Calculated properties

compound, space group, case, functional, remark, result
FePtSb, "P6̄2m, no. 189", 4 GPa, PBE, -, relative volume variation -3.236 %
ZnAuInO₄, "R3m, no. 160", -, MACE-MPA-0 (machine-learned potential), -, volume 14 Å³/atom
Zr₄Hf₃N₇, "C2/m, no. 12", -, r2SCAN, -, shortest Hf–X distance (X in the first shell) 2.202 angstrom; longest Hf bond length in the first coordination shell 2.278 angstrom
Mg2Hg3S4Se, R3m, -, PBE, -, electron effective mass 0.06 m0
HfVO₄, "P4̄m2, no. 115", -, r2SCAN, -, maximum local spin moment 1.092 μB
Ga₂PN, "Ima2, no. 46", "ordered, space group Ima2", SCAN, doubtful: it includes the strain energy of another functional's geometry, energy relative to the P4̄m2 ordering 18.81 meV per atom
WAg, R-3m, -, PBEsol, -, volume 16 Å³/atom
HfTi3O8, P-4m2, -, PBE, -, ρ_calc 5.938 g/cm³; mean distance to the closest neighbouring atom 1.937 angstrom; a 3.448 angstrom; unit-cell edge length c 10.59 angstrom; avg. NN distance at the Ti site (4 neighbors) 1.921 angstrom